Calculated properties

r2SCAN predicts that an O atom (bonded to 3 In and 1 Zn; 3.00 Å from the defect) at interstitial H (charge -1; as H on metal; nearest metals Ga at 1.6 Å, Zn at 1.8 Å, Ga at 2.9 Å, Ga at 3.2 Å and In at 3.4 Å) in amorphous InGaZnO_x (In/Ga/Zn molar ratio 3/2/1) (remark: not checked against measurements; a learned potential made the glass; usually not the lowest form at this charge; without the cell's charged background, about 0.2 eV higher per unit of positive charge; with the core hole its sign may differ) has an O 1s binding energy shift without final-state effects, relative to the O average in the defect-free film of -0.41 eV and an initial-state O 1s core-level binding energy shift relative to the same atom in the defect-free structure of -0.16 eV.
r2SCAN predicts that an O atom (bonded to 2 In and 2 Zn; 3.65 Å from the defect) at interstitial H (charge +1; as a hydroxyl; nearest metals In at 2.4 Å, In at 2.4 Å, Ga at 2.4 Å, Zn at 2.6 Å and Zn at 3.2 Å) in amorphous InGaZnO_x (In/Ga/Zn molar ratio 3/1/2) (remark: not checked against measurements; a learned potential made the glass; without the cell's charged background, about 0.2 eV higher per unit of positive charge; with the core hole its sign may differ) has an O 1s binding energy shift without final-state effects, relative to the O average in the defect-free film of 0.63 eV and an initial-state O 1s core-level binding energy shift relative to the same atom in the defect-free structure of 0.24 eV.
TASK on r²SCAN geometries predicts that cubic ZnS (F-43m) with I on 3.12% of the S sites (8.0×10²⁰ cm⁻³) (periodic array of neutral dopants, at the undoped r2SCAN lattice, no spin-orbit coupling) (remark: the same calculation in HSE06 missed its lab check) has a calculated change in the gap between the host-like VBM and CBM on doping of -0.105 eV.
a mean-field microkinetic model on RPBE//rev-vdW-DF2 (worse than guessing on published processes) gives the IrCp(cod)/CH₃CH₂OH thermal ALD process for Ir on Ir(111) (doses: 10 Pa for 2 s then 100 Pa for 10 s, with 5 s purges, cod: 1,5-cyclooctadiene) (remark: this model missed its lab check; the model has no sink for the precursor's carbon, so any that stays limits growth; no growth of Ir, with solid C favoured; that may be false, as this functional puts deposition too far uphill) a net per-cycle Ir growth at 400 °C of 0.00 atoms/nm².
BEEF-vdW on rev-vdW-DF2 geometries gives an ordered monolayer of the alcohol C10H5F17O (R-OH → RO* + H*, R = 1H,1H,2H,2H-perfluorodecyl, H* on a surface anion) on clean rutile GeO₂ (110) surface (3.74 molecules per nm², 2 per cell) (remark: this kind of calculation missed its lab check; sensitive to the slab's thickness; such changes were mostly too negative; protons moved, so the layer isn't quite the equation's product) a coating-induced work function change Δφ from the vacuum level shift under flat-band conditions of -0.73 eV.
RPBE//rev-vdW-DF2 gives the reaction Al(CH3)2Cl* → Al(CH3)2* + Cl* on Al-terminated θ-CuAl2(001) precovered with 8.2 Cl per nm² (1.46 nm² cell) (remark: the surface itself rearranges; the layer rearranges into a higher form than its reference, and a lower one may exist; only an estimate, as no saddle converged) a transition-state energy relative to the gas-phase reactant of 2.92 eV.
ωB97M-V//ωB97X-D3(BJ) gives the gas-phase dissociative electron attachment e⁻ + ScCl3(NMe3) → ScCl2(NMe3)⁻ + Cl (remark: not checked against measurements; a ground state's spin is unsure) a thermodynamic energy threshold E_thr at 0 K of 5.21 eV.
PBEsol gives Ta self-diffusion along the Σ5 (210)[001] symmetric tilt grain boundary in bcc Ta (remark: the same calculation in r2SCAN missed its lab check) an energy of formation of a Ta vacancy of 0.92 eV and a Ta self-interstitial formation energy of 1.01 eV.
rev-vdW-DF2 predicts that the transition state for diffusion of F into the W(100) surface (1.2 F atoms/nm², between its most stable site on the surface and that up to 2.15 Å deep) has a h_F above the clean-surface top atomic plane of -2.36 angstrom, a F–W nearest-neighbour distance of 2.07 angstrom and a Bader net atomic charge Q(F) of -0.82 e.
DD-r²SCAN predicts that gallium-site titanium adjacent to hydrogen in an interstitial position (Ti(Ga)–Hᵢ) in monoclinic Ga₂O₃ (on the Ga site with 6 O neighbours at a mean 2.00 Å, net spin 0 μB at charge +2 and 1 μB at charge +1, in a metastable form at charge +1) (remark: the pair isn't bound at some charges) has a trap level E_t − E_v (2+/+) of 3.65 eV and a trap depth E_c − E_t (2+/+) of 1.89 eV.
PBEsol gives the band of the antisymmetric C-H stretch of CH3 bonded to O (2 modes per cell) at the reacting site before the step OMe* → O* + CH3* (earlier: OMe is adsorbed alone) on bare rhodium (111) substrate (1.0 nm² cell) (remark: such values missed their lab check in r2SCAN+rVV10) a mean harmonic wavenumber weighted by IR intensity of 3027 cm⁻¹.
rev-vdW-DF2 predicts that hydrogen transfer from cyclo[C(CH₃)(SiH₂)CHCHCHCH]* to the Si-terminated ZrSi₂(021) surface (axes c < a < b), giving cyclo[C(CH₃)(SiH)CHCHCHCH]* + H* (remark: the barrier may be too low, as DFT didn't follow the whole path) has a Si–H distance in the transition state, breaking bond of 1.82 angstrom, a rigid-slab imaginary frequency at the first-order saddle point, given as a positive number of 358 cm⁻¹, a q_Bader(ads) at the TS of -0.49 e and a ZPE correction to E_a,fwd of -0.05 eV.